MACE-MPA-0+D3(BJ) (machine-learned potential) run on Hg₃Cd₃SSe₅ (No. 156) finished: lowest optical-branch frequency at the BZ center (negative for an imaginary mode) = 14.55 cm^-1
PET-OMat-S+D3(BJ) (machine-learned potential) run on AlB₅N₃Sb₃ (No. 5) finished: lowest optical-branch frequency at the BZ center (negative for an imaginary mode) = -134.2 cm^-1
PET-OMat-S (machine-learned potential) run on K3Au3Bi2 (P-6m2) finished: lowest optical-branch frequency at the BZ center (negative for an imaginary mode) = -72.43 cm^-1
PBE run on TiSiO₄ (No. 216), +1.5% isotropic strain within the (001) plane finished: lowest optical-branch frequency at the BZ center (negative for an imaginary mode) = 51.55 cm^-1, direction-averaged optical dielectric constant = 2.608, n∞ (orientational average) = 1.615, extraordinary minus ordinary refractive index = -0.023
r2SCAN run on ordered AlP₀.₂₅As₀.₂₅Sb₀.₅ (No. 8), +2% isotropic strain within the (100) plane finished: lowest optical-branch frequency at the BZ center (negative for an imaginary mode) = 67.19 cm^-1
SevenNet-0 (machine-learned potential) run on K₃SbNb₂O₉ (No. 123) finished: lowest optical-branch frequency at the BZ center (negative for an imaginary mode) = -192.8 cm^-1
CHGNet 0.3.0 (machine-learned potential) run on Co₂Zr (No. 227) finished: lowest optical-branch frequency at the BZ center (negative for an imaginary mode) = 62.01 cm^-1
PET-OMat-S (machine-learned potential) run on Pb₃Si₃CGe₅ (No. 156) finished: lowest optical-branch frequency at the BZ center (negative for an imaginary mode) = 22.90 cm^-1
MACE-MPA-0 (machine-learned potential) run on Cs2Zn3N2O (P6/mmm) finished: lowest optical-branch frequency at the BZ center (negative for an imaginary mode) = -113.0 cm^-1
SevenNet-0 (machine-learned potential) run on ScYAlInO6 (R3) finished: lowest optical-branch frequency at the BZ center (negative for an imaginary mode) = 118.9 cm^-1
MACE-MPA-0 (machine-learned potential) run on CoPtGeSi (No. 31) finished: lowest optical-branch frequency at the BZ center (negative for an imaginary mode) = 65.65 cm^-1
PBEsol run on HgAs₂O₆ (No. 162), +0.75% isotropic strain within the (0001) plane finished: lowest optical-branch frequency at the BZ center (negative for an imaginary mode) = 98.05 cm^-1, direction-averaged optical dielectric constant = 5.115, n∞ (orientational average) = 2.262
PBE run on ordered Hf₀.₅Zr₀.₅Se₂ (No. 119) finished: lowest optical-branch frequency at the BZ center (negative for an imaginary mode) = -26.23 cm^-1
RPBE run on w-BN finished: lowest optical-branch frequency at the BZ center (negative for an imaginary mode) = 473.6 cm^-1
PET-OMat-S (machine-learned potential) run on spinel In₂NiO₄ finished: lowest optical-branch frequency at the BZ center (negative for an imaginary mode) = 74.58 cm^-1
PET-MAD-S 1.6 (machine-learned potential) run on ordered In₀.₅Ga₀.₅N (No. 156) finished: lowest optical-branch frequency at the BZ center (negative for an imaginary mode) = 111.0 cm^-1
rev-vdW-DF2 run on Al2CTe (R3m) finished: lowest optical-branch frequency at the BZ center (negative for an imaginary mode) = 110.3 cm^-1
PET-MAD-S 1.6 (machine-learned potential) run on WMoO6 (P21), +0.8% biaxial strain in the (001) plane finished: lowest optical-branch frequency at the BZ center (negative for an imaginary mode) = 66.54 cm^-1
bond-order (force field) run on ordered Cd₀.₅Zn₀.₅Te (No. 115) finished: lowest optical-branch frequency at the BZ center (negative for an imaginary mode) = 89.47 cm^-1
PBEsol run on ordered CuIn₀.₅Ga₀.₅O₂ (No. 164), -2.4% uniaxial deformation along [11̄00] finished: lowest optical-branch frequency at the BZ center (negative for an imaginary mode) = 41.92 cm^-1
PBE run on Cu₂LiSbI₆ (No. 83) finished: lowest optical-branch frequency at the BZ center (negative for an imaginary mode) = -102.5 cm^-1
PBEsol run on ordered AlAs₀.₂₅Sb₀.₇₅ (No. 160), +1% isotropic strain within the (0001) plane finished: lowest optical-branch frequency at the BZ center (negative for an imaginary mode) = 42.25 cm^-1
rigid-ion Morse (force field) run on Zn₃Mg₄O₇ (No. 160) finished: lowest optical-branch frequency at the BZ center (negative for an imaginary mode) = 76.76 cm^-1
MACE-MPA-0 (machine-learned potential) run on MnFe2Co3Ni6 (Pmm2) finished: lowest optical-branch frequency at the BZ center (negative for an imaginary mode) = 109.3 cm^-1